First-principles data

Task: estimate the r²SCAN+rVV10 result for the etch step (*O)2SiF2 + F(g) → (*O)SiF3 + *O• (F• breaking the Si-O back bond, from the Si side; once the site has reacted with 1 HF) on alpha-cristobalite SiO2 (101) surface bearing 4.9 F per square nanometre (1.63 nm² surface cell).
Answer: ΔE_ZPE for the barrier measured from the adsorbed state 0.00 eV